Calculated properties

We ran HSE06 + Boltzmann transport with a constant mean free path on hexagonal HfCo3B2 (P6/mmm, hexagonal) (r2SCAN-relaxed structure) (remark: the same calculation in r2SCAN missed its lab check; the lattice has imaginary phonons at 295 K in one or more functionals; so anisotropic that a polycrystal's value can lie far from the mean) and found that its apparent carrier density 1/(e·abs(⟨RH⟩)) at 295 K is 7.53 ×10²² cm⁻³ and its μH(295 K) per nm of mean free path is 0.656 cm²/Vs. When thermal ALD of IrAl on Al/Ir-terminated IrAl(110) from Ir(acac)3, then Al(N(CH3)2)3, then H2 (doses: 10 Pa for 2 s then 100 Pa for 10 s then 100 Pa for 10 s, with 5 s purges, acac: acetylacetonate) is calculated with a mean-field microkinetic model on optB88-vdW//rev-vdW-DF2 (worse than guessing on published processes) (remark: this model missed its lab check; the model has no sink for the precursor's carbon, so any that stays limits growth; no growth of IrAl, with solid Al2O3 favoured; that may be false, as this functional puts deposition too far uphill; not yet steady), the net GPC (Al, 200 °C) is 0.15 atoms/nm², the net GPC (Ir, 200 °C) is 0.00 atoms/nm², the net GPC (Al, 300 °C) is 0.42 atoms/nm² and the net GPC (Ir, 300 °C) is 0.010 atoms/nm². We ran transition-state theory on rev-vdW-DF2//r2SCAN+rVV10 on bis(diethylamino)silane adsorbed on methylated a-SiO2 (SiOCH model) with 2.8 Si-CH3 and 1.4 OH per nm² (A = 1.45 nm², P = 10 Pa) (remark: not checked against measurements; one patch of a glass that a learned potential made; the slab may have a lower form) and found that its log10 θeq of the intact molecule at 250 °C, neglecting reactions is -7.0. When the gas-phase dissociative electron attachment e⁻ + Sb(OH) → Sb⁻ + OH is calculated with CCSD(T)//ωB97X-D3(BJ) (remark: not checked against measurements), the thermodynamic threshold (T = 0 K) is 1.99 eV. We ran transition-state theory on rev-vdW-DF2//r2SCAN+rVV10 on the etch step (*N)2(*NH)SiF + HCl(g) → (*N)2SiClF···*NH2 (HCl adding across the Si-N back bond (to *NH)) on β-Si3N4(0001) with 6.0 F and 6.0 NH per nm² (1.50 nm² cell) (remark: r2SCAN+rVV10 missed its lab check on barriers) and found that its log10 of the reaction rate per free site in s⁻¹ from the gas phase at 1 Torr and 25 °C is -16.9, its log10 of the reaction rate per free site in s⁻¹ from the gas phase at 1 Torr and 250 °C is -8.8, its log10 of the reaction rate per free site in s⁻¹ from the gas phase at 1 Torr and 600 °C is -4.4, its base-10 logarithm of the first-order rate constant in s⁻¹ for reaction of the adsorbed reactant at 25 °C is -11.3 and its base-10 logarithm of the first-order rate constant in s⁻¹ for reaction of the adsorbed reactant at 250 °C is -1.8. When Ru(EtCp)2 adsorbed on diamond(100)-(2×1), with one H on each dimer atom (non-dissociative adsorption, θ = 0.99 nm⁻²) is calculated with r2SCAN+rVV10, the surface deformation energy is 0.00 eV, the deformation energy of the adsorbate is 0.01 eV, the interaction energy of the strained adsorbate and surface in the distortion/interaction analysis is -0.74 eV and the E_ads,nl (nonlocal dispersion part of the adsorption energy) is -0.66 eV. When HfI4 adsorbed on a full inhibitor layer of trimethoxy(propyl)silane (bound by Si(nPr)(OMe)3 + H* → SiC5H13O2* + CH4O; 2.5 per nm²) on non-crystalline HfO2 with 6.7 surface OH groups per square nanometer (1.19 nm² periodic slab model) is calculated with transition-state theory on ωB97M-V//r2SCAN+rVV10 (remark: not checked against measurements; one patch of a glass that a learned potential made; with estimated vibrations), the log10(k_des/s⁻¹) for molecular desorption at 150 °C is 11.3 and the log10(k_des/s⁻¹) for molecular desorption at 250 °C is 12.5. We ran PBE0-D3(BJ)//ωB97X-D3(BJ) on the gas-phase oxidative addition Ir(acac)(CO)2 + HCl → IrH(acac)Cl(CO)2 (acac: acetylacetonate) (remark: the same calculation in ωB97M-V missed its lab check on activation energies) and found that its enthalpy of activation at 298 K (singlet pathway, from separated reactants) is 69.3 kJ mol⁻¹. We ran r2SCAN+rVV10//rev-vdW-DF2 on the conversion of Ta(CH3)2NCl2* + H* to Ta(CH3)NCl2* + CH4* on the N termination of ε-TaN(10-11) (remark: this method puts whole depositions too far uphill) and found that its reaction energy E_rxn, non-interacting separate adsorbates is -0.14 eV. We ran optB88-vdW//rev-vdW-DF2 on CH3C(C)C(CH)CH3* → CH3C(C)CCH3* + CH* on Ru(0001) (remark: not checked against measurements) and found that its reaction energy E_rxn, non-interacting separate adsorbates is 0.05 eV. We ran transition-state theory on optB88-vdW//r2SCAN+rVV10 (no better than guessing on published processes) on the initial uptake of RuO4 after the inhibitor butyl(dimethylamino)dimethylsilane (100 Pa; a full layer wherever it stays) on bare Ru(0001) against SiOCH (modelled by methylated amorphous SiO2 with 2.8 Si-CH3 and 1.4 OH per nm²) (precursor gas at 10 Pa) (remark: r2SCAN+rVV10 missed its lab check on sticking probabilities; first steps on ideal surfaces, not a film's selectivity; one patch of a glass that a learned potential made; the slab may have a lower form; this approach missed its lab check on selectivity; uptake on Ru(0001) may be too high; uptake on SiOCH may be too low) and found that its log10 uptake rate on Ru(0001) minus log10 uptake rate on SiOCH at 150 °C is 8.9 and its log10 uptake rate on Ru(0001) minus log10 uptake rate on SiOCH at 250 °C is 7.9. We ran r2SCAN-D4//ωB97X-D3(BJ) on the gas-phase dissociative electron attachment e⁻ + Ga(C5Me5)Me2 → Ga(C5Me5)Me + CH3⁻ (remark: not checked against measurements) and found that its thermodynamic threshold (T = 0 K) is 2.92 eV. We ran HSE06 on the polar Pca2₁ phase of HfO2 with 3.12 cat.% Gd and 3.12 cat.% Nb (zero external stress, one Hf30GdNbO64 SQS supercell, one domain, index 1 for the long axis and 3 for the polar axis, pointing along P relative to fluorite) (remark: not checked against measurements) and found that its piezoelectric modulus d33 is -1.7 pm/V, its piezoelectric modulus d31 is -4.8 pm/V, its piezoelectric modulus d32 is -1.5 pm/V, its piezoelectric modulus d15 is -3.8 pm/V, its piezoelectric modulus d24 is 6.0 pm/V and its effective piezoelectric coefficient d33,f of a clamped film along c is -3.35 pm/V. We ran HSE06 (relaxed in HSE06) on N_O in amorphous In-Zn oxide (In:Zn = 1:1) (O site, original bond lengths Zn–O 1.96 Å, In–O 2.09 Å, In–O 2.14 Å, Zn–O 2.22 Å) (remark: a learned potential made the glass; not checked against measurements, and a related check on crystals missed; one site in one model; includes a lasting rearrangement of the glass) and found that its donor ionization energy (0/+1) is 0.32 eV, its transition level (−1/+1) above Ev is 1.84 eV and its donor level (0/+1) above Ev is 1.80 eV. We ran HSE06 on r2SCAN geometries (VASP) on substitutional As on the Si site at the (111) extrinsic stacking fault in cubic Si (Fd-3m, cubic) (charge state +1, relative to its bulk site) (remark: not checked against measurements) and found that its site energy at 1.2 Å from the fault center (cubic stacking) is 0.018 eV and its site energy at 2.0 Å from the fault center (hexagonal stacking) is -0.016 eV. We ran r2SCAN+rVV10 on a freestanding corundum-type Ga2O3 (α phase, R-3c) nanosheet with (01-12) faces and a thickness of 10 cation layers (indexing cell: 5.0 × 5.0 × 13.4 Å, adsorbates: none) (remark: the same calculation in HSE06 missed its lab check; the k-mesh can miss a band edge) and found that its ionisation potential from the bulk valence band maximum averaged over the two faces is 7.33 eV. We ran r2SCAN on the (0001) double Shockley stacking fault (6,2) in hexagonal SiC (P6_3mc, hexagonal) (4H polytype, Zhdanov symbol read towards the Si-terminated face, in-plane biaxial strain of +2% (tensile)) (remark: not checked against measurements) and found that its planar fault energy is -22.7 mJ/m². When an O atom (bonded to 1 In, 2 Ga and 1 Zn; 2.90 Å from the defect) at an O vacancy (charge +2; the missing O was bonded to 1 In, 1 Ga and 1 Zn; nearest metals Zn at 2.0 Å, Ga at 2.3 Å, In at 2.5 Å, Ga at 3.1 Å and Ga at 3.3 Å) in InGaZnO4 (amorphous) is calculated with LAK on r2SCAN geometries (remark: such values missed their lab check; a learned potential made the glass), the ¹⁷O NMR quadrupolar coupling parameter C_Q is -3.37 MHz. We ran PBE0-D3(BJ) on the gas-phase reaction Ge(OiPr)4 + HF → GeF(OiPr)3 + iPrOH (remark: not checked against measurements; the barrier from the reactants' complex may be much higher) and found that its enthalpy of activation at 298 K (one step, relative to separated reactants) is 21.3 kJ mol⁻¹ and its entropy of activation at 298 K and 1 bar (elementary step, from separated reactants) is -140 J/(mol K). We ran r2SCAN+rVV10 on polar orthorhombic (Pca21) ZrO2 with Mg on 3.12% of the cation sites and compensating vacancies on 1.56% of the O sites ((111) film at -3% biaxial strain, one quasi-random Zr31MgO63 cell) and found that its volume per cation site is 32.80 Å3, its mean polar off-site displacement of the anion sublattice from fluorite is 0.290 Å and its mean in-plane stress (tensile positive) is -12.0 GPa. We ran r2SCAN with half a core hole on an O atom (neighbours Ga at 1.97 Å (which has 3 O), Zn at 2.01 Å (4 O), In at 2.15 Å (4 O), In at 2.32 Å (6 O); 2.5 Å from the defect) at an O vacancy (charge 0; the missing O was bonded to 1 In, 1 Ga and 1 Zn; nearest metals Ga at 1.5 Å, Zn at 1.6 Å, In at 2.2 Å, Zn at 3.3 Å and Zn at 3.4 Å) in amorphous 2:1:2 indium-gallium-zinc oxide (remark: such values missed their lab check; a learned potential made the glass) and found that its shift in the O K-edge absorption threshold with respect to the same atom without the defect is -1.46 eV and its O K-edge XAS centroid shift vs. the same atom in the defect-free structure is -0.32 eV. When the gas-phase dissociative ionization e⁻ + FeCpCl(CO) → FeCl(CO) + Cp⁺ + 2 e⁻ is calculated with PBE0-D3(BJ)//ωB97X-D3(BJ) (remark: not checked against measurements; a ground state's spin is unsure), the thermodynamic threshold (T = 0 K) is 10.61 eV. When GaAs (F-43m) with Si on 3.7% of the As sites (8.1×10²⁰ cm⁻³) (periodic array of neutral dopants, at the undoped r2SCAN lattice, no spin-orbit coupling) is calculated with LAK on r2SCAN geometries (remark: not checked against measurements), the calculated bandgap of the undoped material is 1.412 eV. We ran HSE06 on r2SCAN geometries on 4H-SiC (P63mc) doped with antimony to 3.0×10²¹ cm⁻³ (6.25% of the silicon sites) (neutral impurity under periodic boundary conditions, cubic-like (k) site surrounded by 4 C, site-symmetry group 3m, cell held at the undoped r2SCAN lattice, without spin-orbit coupling) (remark: not checked against measurements; another form is close in energy, and other methods may prefer it) and found that its εF − εc for rigid undoped-host bands at matched electron concentration is 0.547 eV and its g(EF) of the undoped host in the rigid-band model at equal electron concentration is 1.1e+22 per eV per cm³. When gaseous SiF2(OH)2 is calculated with PBE0-D3(BJ), the d(Si-F), centre to ligand is 1.574 Å, the d(Si-O), centre to ligand is 1.616 Å, the intrinsic atomic orbital (IAO) charge of the central Si atom is 2.00 e and the q_Bader(Si), central atom is 3.31 e. When cleavage of SiCl3CH2CHCH2* into CH2CHCH2* and SiCl3* on PtSi(011) terminated by Si (axis convention b < a < c) is calculated with optB88-vdW//rev-vdW-DF2 (remark: not checked against measurements), the reaction energy E_rxn, non-interacting separate adsorbates is -0.35 eV. When the point defect Zr_Cu in cubic Cu2O (Pn-3m, cubic) (using elemental reference phases for the atomic chemical potentials) is calculated with rev-vdW-DF2 with HSE06 band edges (remark: not checked against measurements), the defect formation enthalpy with the Fermi energy at midgap is -2.03 eV and the defect charge state q (EF at midgap) is 1 e. We ran rev-vdW-DF2 on the loss of one O atom from adsorbed MoOCl to the Mo(111) surface, leaving MoCl* and O* (remark: this method puts whole depositions too far uphill) and found that its reaction energy E_rxn, non-interacting separate adsorbates is 0.12 eV. When a free-standing 0.84 nm thick (10-10) film of MoP (P-6m2) (6 atomic layers, unlike faces with the top one P-terminated, with 9.7 F atoms/nm² adsorbed in an ordered layer on the top face, 300 K, current along [1-210]) is calculated with PBEsol + non-self-consistent spin-orbit coupling on rescaled r2SCAN geometries (remark: not checked against measurements), the ballistic electrical conductance per unit width with a rigid -0.2 eV shift of the Fermi level is 6.77 G₀/nm, the ballistic electrical conductance per unit width with a rigid -0.1 eV shift of the Fermi level is 6.97 G₀/nm, the ballistic electrical conductance per unit width with a rigid +0.1 eV shift of the Fermi level is 7.90 G₀/nm and the ballistic electrical conductance per unit width with a rigid +0.2 eV shift of the Fermi level is 6.97 G₀/nm. When the reaction Rh(acac)(CO)2* → Rh(acac)(CO)* + CO* on Rh(111) precovered with 10.2 Si per nm² (1.57 nm² cell, acac: acetylacetonate) is calculated with harmonic transition-state theory on RPBE//rev-vdW-DF2 (remark: may be too fast, as any rise to the separated fragments isn't counted), the log10(kf/s⁻¹) at 200 °C is 4.6, the log10(kf/s⁻¹) at 300 °C is 6.1, the log10(kf/s⁻¹) at 400 °C is 7.2 and the reactive sticking coefficient at 300 °C (log10) is 0.0. We ran r2SCAN ΔSCF on HSE06 geometries on an O atom (bonded to 3 Al at 1.85 to 1.90 Å; 2.4 Å from the defect's centre; 1.3 Å into the amorphous Al2O3 from the interface at the N face (000-1) of Al0.25Ga0.75N) at an O vacancy (charge +1; spin moment 1 μB; 3.2 Å into the amorphous Al2O3 from the interface at the N face (000-1) of Al0.25Ga0.75N) in a stack of (0001) Al0.25Ga0.75N capped with Al2O3 (remark: atoms' shifts narrowly missed their lab check; one small model of the interface; the glass has partly ordered; the mean of any spin-split line) and found that its O 1s XPS peak shift toward higher binding energy from the average position inside the amorphous Al2O3 before the defect is introduced is 0.84 eV. When the C_O–Va_O complex in corundum (Al2O3) (charge 0, atom: Al with 4 O at 1.80 to 2.15 Å and 1 C at 1.87 Å, 1.9 Å from the defect) is calculated with r2SCAN ΔSCF (remark: such values missed their lab check, which had only other elements), the Al 2p core-level shift relative to the perfect crystal is -1.39 eV, the initial-state contribution to the Al 2p core-level shift relative to the perfect crystal is -1.12 eV and the core-hole screening component of the aluminum 2p XPS chemical shift vs. the defect-free crystal is -0.27 eV.